DFT results

Ca<sub>2</sub>TlInBr<sub>5</sub>Cl [P1] / r²SCAN / formation energy from the elements: -1.87 eV/atom
Li<sub>2</sub>AcInSe<sub>3</sub>S [Cm] / PBEsol / m<sub>e</sub>*: 0.49 mₑ
KMg<sub>2</sub>Cd<sub>2</sub>As<sub>3</sub> [R-3m] / SevenNet-l3i5 (machine-learned potential) / lowest q = 0 optical phonon frequency ν<sub>opt</sub> (minus sign if imaginary): 37.09 cm⁻¹
Pb4GeSn3 [Amm2], -0.8% biaxial strain in the (010) plane / r²SCAN (remark: without LO-TO splitting) / maximum zone-center phonon frequency (no LO-TO splitting): 191 cm⁻¹
BaMg<sub>2</sub>In<sub>2</sub> [I4/mmm] / LDA (remark: doubtful: it includes the strain energy of another functional's geometry) / formation energy from the elements: -0.36 eV/atom
LiAg<sub>2</sub>Al<sub>3</sub>Te<sub>6</sub> [P31m] / PBEsol / speed of sound (shear waves, polycrystal): 1.714 km s⁻¹ / θ<sub>D</sub> from elastic constants: 193.4 K
InMgF3 [Pm-3m] / vdW-DF-cx / incompressibility: 77 GPa
Ba<sub>4</sub>SSe<sub>3</sub> [P4/mmm] / HSE03 (remark: doubtful) / m<sub>e</sub>*: 0.42 mₑ
Zr3RuZn2 [P4/mmm] / PET-OMat-S (machine-learned potential) / incompressibility: 121 GPa
In<sub>4</sub>AlN<sub>3</sub>Sb<sub>2</sub> [Cm] / LDA / N(E) within ~0.4 eV of E<sub>F</sub>: 0.218 states/eV per atom
CoSi<sub>2</sub>N<sub>2</sub>S<sub>2</sub> [C2/m], at 2 GPa / revTPSS / magnetic moment: 0.14 μB per atom
HfGeO<sub>4</sub> [Cmmm] / rSCAN / hole effective mass (harmonic mean over directions): 1.668 mₑ
Rh<sub>2</sub>CuSi [Immm] / rVV10 / N(E) within ~0.4 eV of E<sub>F</sub>: 0.458 states/eV per atom
AuPSe<sub>2</sub> [P1] / vdW-DF3-opt1 / cell volume per atom: 23.2 Å^3/atom
BiOI [C2/m] / HSE06+D3(BJ) / calculated band-gap energy: 1.94 eV [measured: BiOI (P4/nmm): band gap 1.76 eV (indirect)]
TaMo<sub>2</sub> [P4/nmm] / PBEsol / N(E) within ~0.2 eV of E<sub>F</sub>: 0.438 states/eV per atom / ħω_p (directional average): 6.699 eV / Drude plasma frequency for light polarized in the basal plane: 7.055 eV / Drude ħω_p (c-axis component): 5.922 eV / direction-averaged ρλ: 9.484 10⁻¹⁶ Ω m² / in-plane ρλ product: 8.678 10⁻¹⁶ Ω m²